First-principles data

Within r2SCAN, ordered ZnSn0.5Ge0.5P2 (I-4) is found to have a bulk modulus B_0 of 79 GPa.
AsCaSc3Se3 (Pm-3m) was studied in PBEsol, where its bulk modulus B_0 equals 81 GPa.
Within r²SCAN+rVV10, Nb5Se4 (I4/m) is found to have a bulk modulus B_0 of 128 GPa.
Within r²SCAN+rVV10, Pb5Se6 (C2/m) is found to have a bulk modulus B_0 of 40 GPa.
Within r²SCAN+rVV10, BaCuCl3 (P21/c) is found to have a bulk modulus B_0 of 31 GPa.
Within r2SCAN, Ga2SiS (I-42d) is found to have a bulk modulus B_0 of 69 GPa.
Within r2SCAN, Ga6La4O15 (Ima2) is found to have a bulk modulus B_0 of 130 GPa.
Within r2SCAN, MgSi8Sr3 (R32) is found to have a bulk modulus B_0 of 64 GPa.